Simulation summary

cyclic adsorbate cyclo[CH₂CH₂CH₂CH₂CH₂CH₂CHCH] on a Rh(100) slab by detailed balance with unit sticking on optB88-vdW//rev-vdW-DF2 (remark: the same calculation in rev-vdW-DF2 missed its lab check on binding energies) => common logarithm of the desorption rate coefficient k_des in s⁻¹ at 200 °C -1.7, common logarithm of the desorption rate coefficient k_des in s⁻¹ at 300 °C 1.7, common logarithm of the desorption rate coefficient k_des in s⁻¹ at 400 °C 4.1